Simulation summary

| Crystal | Symmetry | Theory | Density of states within about 0.4 eV of the Fermi energy [states/eV per atom] |
|---|---|---|---|
| CaCu8Zn4 | C2/m | DFT (PBEsol) | 0.353 |